Crystal	Space group	System	Method	Remark	Result
FePt3Pd12	P4/mmm	-	SOGGA11	-	net magnetic moment μ 0.33 Bohr magnetons per atom
InCoGaF6 (indium cobalt gallium fluoride)	#5	-	r²SCAN+rVV10	-	net magnetic moment μ 0.33 Bohr magnetons per atom
Na6PO5Br	#216	-	GGA-PBEsol	-	polycrystalline shear modulus in the Voigt-Reuss-Hill approximation 15.58 GPa; Young's modulus (Voigt–Reuss–Hill average) 41.67 GPa; C11 61.49 GPa; C12 33.23 GPa; C44 16.63 GPa
AgCuBi2O2Se2	#115	-	HSE	-	conduction-band effective mass 0.20 m₀
ScVNO	#123	lattice fixed to that of LuVNO	HSE	-	computed energy gap 1.66 eV
intermetallic RhIn2	#62	-	WC	-	DOS within ~0.4 eV of EF 0.383 states/eV per atom
intermetallic CoPt2Pd	#123	parallel (FM) spin order	WC	-	net magnetic moment μ 0.75 Bohr magnetons per atom
MgAgAlSe3 (magnesium silver aluminum selenide)	#8	under uniaxial strain of -1% in the [010] direction	PET-OMat-S (machine-learned potential)	-	strain energy per atom 0.418 meV atom⁻¹; axial stress under uniaxial loading (tensile positive) -0.502 GPa
Ca2ScNbO6 (calcium scandium niobium oxide)	#225	-	LAK	-	hole conductivity effective mass (directional harmonic mean) 1.335 m₀
C18H10I2O2S2	P21/c	-	M05-2X	-	computed energy gap 4.29 eV
CaAu2GeS2Se2	#5	-	rev-vdW-DF2	-	conduction-band effective mass 0.32 m₀
Al4N3P	R3m	-	HSE	-	computed energy gap 0.00 eV
In3S4 (indium sulfide)	#65	under uniaxial strain of -2% in the [010] direction	GGA-PBEsol	-	DOS within ~0.2 eV of EF 0.136 states/eV per atom; axial stress under uniaxial loading (tensile positive) -2.315 GPa
BaYPd4	F-43m	-	GGA-PBEsol	-	formation energy -0.62 eV/atom
Ta2VN3 (tantalum vanadium nitride)	#174	-	r²SCAN	-	DOS within ~0.2 eV of EF 0.193 states/eV per atom
4H-GeC	P63mc	-3% uniaxial strain along [0001]	r²SCAN+D3(BJ)-ATM	-	hole conductivity effective mass (directional harmonic mean) 0.377 m₀; strain energy per atom 16.68 meV atom⁻¹; axial stress under uniaxial loading (tensile positive) -15.14 GPa
Cs2TaSBr5	I4mm	-	PET-OMAD-S (machine-learned potential)	-	formation energy -1.47 eV/atom
Cs4BeAsP	#160	-	GGA-PBEsol	-	computed lowest direct bandgap 1.379 eV
BaPbAs	P21/m	on the lattice of BaSbAs	AM05	doubtful	DOS within ~0.2 eV of EF 0.618 states/eV per atom
intermetallic Cr4Al3	#139	(001)-plane biaxial strain: -1.6%	GGA-PBEsol	-	net magnetic moment μ 0.11 Bohr magnetons per atom
nitronium nitrate (dinitrogen pentoxide)	#194	-	rev-vdW-DF2	-	conduction-band effective mass 8.12 m₀
Hf3ZrO8 (hafnium zirconium oxide)	#121	(001)-plane biaxial strain: +2%	vdW-DF-cx	-	strain energy per atom 15.73 meV atom⁻¹; avg. in-plane stress (+ = tension) 11.03 GPa
intermetallic ZrCu2Sn	#194	(0001)-plane biaxial strain: -1.2%	r²SCAN	-	DOS within ~0.2 eV of EF 0.173 states/eV per atom; strain energy per atom 4.472 meV atom⁻¹; avg. in-plane stress (+ = tension) -3.374 GPa
intermetallic Pt5Ni3	#119	-	r²SCAN	doubtful	mean atomic volume 13.8 Å³ per atom
dolomite (CaMgC2O6)	-	under uniaxial strain of +0.8% in the [11-20] direction	r²SCAN	-	strain energy per atom 0.316 meV atom⁻¹; axial stress under uniaxial loading (tensile positive) 1.178 GPa
Cd3Zn2STe4	#8	1 GPa	LDA	-	hole conductivity effective mass (directional harmonic mean) 0.149 m₀
Mg2La2Sb2C	#139	-	GGA-PBEsol	-	formation energy -0.68 eV/atom
C32H26P2O4	P-1	-	HSE06+D3(BJ)	-	computed lowest direct bandgap 1.851 eV; polycrystalline shear modulus in the Voigt-Reuss-Hill approximation 4.60 GPa; Young's modulus (Voigt–Reuss–Hill average) 12.15 GPa; Poisson's ratio (Voigt–Reuss–Hill average) 0.319
intermetallic RaCr2Bi2	#139	(110)-plane biaxial strain: +2%	HSE	-	net magnetic moment μ 0.00 Bohr magnetons per atom
Ba2AgAu4Sb3	P-4m2	+0.75% uniaxial strain along [110]	r²SCAN	-	computed energy gap 0.00 eV
CaLaPd2Si4	Amm2	-	r²SCAN	-	DOS within ~0.2 eV of EF 0.391 states/eV per atom; polycrystalline shear modulus in the Voigt-Reuss-Hill approximation 45.64 GPa; Young's modulus (Voigt–Reuss–Hill average) 119.1 GPa; Poisson's ratio (Voigt–Reuss–Hill average) 0.305; longitudinal wave velocity of the polycrystalline aggregate 5.464 km/s; speed of sound (shear waves, polycrystal) 2.893 km/s
Mg2InAl2	P2/m	-	GGA-PBEsol	doubtful	DOS within ~0.2 eV of EF 0.381 states/eV per atom